Formula  Symmetry  Case  Method  Remark  Highest Γ-point phonon frequency [cm⁻¹]
Pd9NiIn2  P4/mmm  -  PET-OMat-S (machine-learned potential)  without LO-TO splitting  203
Li6AsSb  P-6m2  -  WC  without LO-TO splitting  476
RbLi3Ta4O12  Im-3  -  SevenNet-l3i5 (machine-learned potential)  without LO-TO splitting  849
CrCo2  Cmcm  -  MEAM (force field)  without LO-TO splitting  241
Mg2NiGaO6  R3  -  SevenNet-l3i5 (machine-learned potential)  without LO-TO splitting  605
Ti2TaCu6  P6/mmm  -  EAM (force field)  without LO-TO splitting  254
MgNbCo2  Fm-3m  -  PET-OMat-S (machine-learned potential)  without LO-TO splitting  332
Y6ScInN8  P2/m  -  MACE-MPA-0 (machine-learned potential)  without LO-TO splitting  559
BaPbHf2O6  Pmm2  -  MACE-MPA-0 (machine-learned potential)  without LO-TO splitting  710
Ca5Au4Cd  P4/mmm  -  SevenNet-0 (machine-learned potential)  without LO-TO splitting  165
Co2Al3  P-3m1  -  PET-OMat-S (machine-learned potential)  without LO-TO splitting  375
Pd4AuCuSn2  Pmmm  biaxial ε∥ = -3%, (001) plane  PET-OMat-S (machine-learned potential)  without LO-TO splitting  207
C7H10NO5P  P-1  -  HSE06+D3(BJ)  without LO-TO splitting  3265
CF2OS  P21/c  -  HSE06+D3(BJ)  without LO-TO splitting  1898
V3Si5Ge  C2  -  DFT-PBEsol  without LO-TO splitting  425
Tl2NaSmCl6  Fm-3m  -  DFT-PBEsol  without LO-TO splitting  290
Pb2Sn2HgS5  Cm  -  PET-OMat-S (machine-learned potential)  without LO-TO splitting  324
C6H6In2F2O4  P-1  -  SevenNet-0+D3(BJ) (machine-learned potential)  without LO-TO splitting  3310
Co2Pd3Ni  C2/m  -  EAM (force field)  without LO-TO splitting  257
BeZn5Se2Te4  P3m1  -  PET-MAD-S 1.6 (machine-learned potential)  without LO-TO splitting  461
Hf3NiRh2  P4/mmm  -  MACE-MPA-0 (machine-learned potential)  without LO-TO splitting  129
YSc2Si4  Immm  -  DFT-PBEsol  without LO-TO splitting  468
HfZr3S8  P-4m2  -  MACE-MPA-0+D3(BJ) (machine-learned potential)  without LO-TO splitting  339
C22H24S4  P-1  -  r2SCAN+D3(BJ)  without LO-TO splitting  3212
TiCoCuIr  F-43m  -  PET-OMat-S (machine-learned potential)  without LO-TO splitting  210
Li6UO6 (hexalithium uranate)  R-3m  +1% uniaxial deformation along [1-100]  DFT-PBEsol  without LO-TO splitting  706
AsGaO3  P4mm  -  rev-vdW-DF2  without LO-TO splitting  694
InSbF6  R-3  -  DFT-PBEsol  without LO-TO splitting  593
AgCo4Ni3  P3m1  -  PET-OMat-S (machine-learned potential)  without LO-TO splitting  280
CsSrH3  Pm-3m  +2% uniaxial deformation along [001]  PET-OMat-S (machine-learned potential)  without LO-TO splitting  997
Y2NiPdGe  Imm2  -  PET-OMat-S (machine-learned potential)  without LO-TO splitting  222
Ce2FeNiN  P4/mmm  -  DFT-r2SCAN  without LO-TO splitting  874